Simulation summary

When perovskite-phase BaTiO3 with Ca occupying 6 of the Ba sites and Zr occupying 6 of the Ti sites in 8 formula units (one special quasirandom structure, stress-free) is calculated with r2SCAN+rVV10 (remark: not checked against measurements; the perovskite cell's tilts and polarity may come from its cation order), the E_form from 0.25 perovskite-type BaTiO3 and 0.75 perovskite-type CaZrO3 is 140.0 meV per formula unit.